| crystal | space group | system | method | ionization energy [eV] |
|---|---|---|---|---|
| BaSn2Te3(010) | P-1 | 7.0 Å thick film | DFT (LDA) | 5.19 |